Computed values

[r2SCAN+U] monoclinic NaO8S2V (C2/m, #12), at 300 K: κL,a = 2.0 W/(m·K), lattice contribution to the b-axis thermal conductivity = 3.6 W/(m·K), lattice thermal conductivity along the c axis = 1.1 W/(m·K)
[r2SCAN+rVV10 and r2SCAN] orthorhombic K2P3 (Fddd, #70): polaron-renormalized hole effective mass = 3.7 mₑ
[r²SCAN] trigonal Ir2La6Pt (P-31m, #162): unsigned quadrupole coupling constant (QCC) of Ir = 55.7 MHz, frequency of the uppermost Ir NQR line = 27.8 MHz, zz component of the Pt electric-field-gradient tensor in its principal axis system = 4.56 ×10²¹ V/m², ηQ(Pt) = 0.00
[r²SCAN] orthorhombic AgAu2Zn (Immm, #71), 197Au Mössbauer parameters: ΔEQ(Au) = -0.79 mm/s, zz component of the Au electric-field-gradient tensor in its principal axis system = -7.03 ×10²¹ V/m², ηQ(Au) = 0.59
[r2SCAN+SOC] orthorhombic Ga5Ir6Mn (Cmmm, #65): Mn orbital moment for magnetization along the b axis = 0.043 μB, orbital contribution to the Mn magnetic moment with spins oriented along the a axis = 0.045 μB
[r²SCAN] monoclinic Li4O6OsTi (C2, #5), 189Os Mössbauer parameters: eQV_zz(Os) = 2.34 mm/s, zz component of the Os electric-field-gradient tensor in its principal axis system = 3.28 ×10²¹ V/m², ηQ(Os) = 0.84
[HSE06+SOC] HfGa2 (I41/amd), electrons: S at carrier concentration 1e+20 cm⁻³ and T = 600 K = 8 uV/K
[r2SCAN+rVV10] SrSe (100)/ZnAl2S4 (100) stack: ideal work of separation = 0.63 J/m2
[r2SCAN with HSE06 band edges] MgO (Fm-3m), interstitial C, in the growth that favours it most: defect formation energy ΔHD,q (q = +4, EF = EV) = -1.85 eV
[HSE06+SOC] hexagonal C3Ca3Se (P-6m2, #187): undoped a-axis Seebeck coefficient at 900 K = 614 uV/K, undoped c-axis Seebeck coefficient at 900 K = -608 uV/K
[r2SCAN+rVV10 with HSE06 band edges] ZnBeTe2 (Pmn21), interstitial Be, in the growth that favours it most: defect formation energy ΔHD,q (q = +1, EF = EV) = 1.60 eV, defect formation energy ΔHD,q (q = 0, EF = EV) = 2.53 eV, defect formation energy ΔHD,q (q = -1, EF = EV) = 5.31 eV
[r2SCAN with HSE06 band edges] tetragonal HfMgN2 (I4_1/amd, #141), niobium at the hafnium position (Nb(Hf)), in the growth that favours it most (remark: further charges may be stable): defect formation energy ΔHD,q (q = +1, EF = EV) = -1.22 eV, defect formation energy ΔHD,q (q = 0, EF = EV) = 0.56 eV